First-principles data

Formula  Space group  System  Method  Density of states within about 0.2 eV of the Fermi level [states/eV per atom]
Pt3Se4Te2  P3m1, trigonal  two-dimensional crystal, 2 layers  LDA  0.312